First-principles data

SnBa₂Te₃ [P-3m1] by r2SCAN+rVV10 → bulk modulus 36 GPa
Cs₃SbI [C2/m] by r2SCAN+rVV10 → bulk modulus 11 GPa
Mg₅Ca₃Si₈O₂₄ [P1] by DFT-r2SCAN → bulk modulus 109 GPa
Ni₃La₃Si [C2/m] by DFT-r2SCAN → bulk modulus 54 GPa
Ir₈SbAs₂₃ [Pm] by DFT-r2SCAN → bulk modulus 141 GPa
Rh₂Cr₂C [R-3m] by DFT-r2SCAN → bulk modulus 234 GPa
FeMn₃ [Pmmm] by DFT-r2SCAN → bulk modulus 83 GPa
wurtzite-stannite CdCu₂SiS₄ by r2SCAN+rVV10 → bulk modulus 84 GPa
MnMgGe [P4/nmm] by DFT-r2SCAN → bulk modulus 68 GPa
Sc₂La₂Ge₂O [I4/mmm] by r2SCAN+rVV10 → bulk modulus 84 GPa
AcMg6Au4 [P-6m2] by DFT-r2SCAN → bulk modulus 65 GPa
NiCu₂O₃ [Pmmn] by DFT-r2SCAN → bulk modulus 130 GPa
distrontium cuprate [Immm] by r2SCAN+U+rVV10 → bulk modulus 112 GPa
In9Sb8N [P1] by DFT-r2SCAN → bulk modulus 47 GPa
NbSi [Pnma] by r2SCAN+rVV10 → bulk modulus 201 GPa
GaCoHf₄ [P4/mcc] by DFT-r2SCAN → bulk modulus 124 GPa
Sc31MoAg32 [Im-3m] by DFT-r2SCAN → bulk modulus 89 GPa
Al₈CuY₂ [P4/mmm] by DFT-r2SCAN → bulk modulus 82 GPa
CoSr₂TeO₆ [P2₁/c] by DFT-r2SCAN → bulk modulus 141 GPa
CaTiF5 [C2/c] by DFT-r2SCAN → bulk modulus 78 GPa
bismuth diselenide [R-3m] by r2SCAN+D4 → bulk modulus 39 GPa
TlAs [P63mc] by r2SCAN+rVV10 → bulk modulus 48 GPa
ilmenite-type VCuO₃ [R-3] by r2SCAN+U → bulk modulus 147 GPa
Si8Se7S [P-1] by r2SCAN+D4 → bulk modulus 26 GPa
Rh₄Ti₃Li [R-3m] by DFT-r2SCAN → bulk modulus 177 GPa
zincblende gallium arsenide by r2SCAN+rVV10 → bulk modulus 75 GPa; vs measured: bulk modulus = 75.5 GPa (300 K, adiabatic)
AuK₃Ge₄ [Pmmn] by r2SCAN+rVV10 → bulk modulus 24 GPa
HfNi3 [R-3m] by r2SCAN+rVV10 → bulk modulus 207 GPa
Ag₈NbB₇C₃₂N₃₂ [R3] by DFT-r2SCAN → bulk modulus 12 GPa
AlInZr [I4₁/amd] by DFT-PBEsol → bulk modulus 102 GPa
TiNbIr2 [P4/mmm] by DFT-r2SCAN → bulk modulus 261 GPa
Ga₈Si₇CO₂₈ [P1] by DFT-r2SCAN → bulk modulus 130 GPa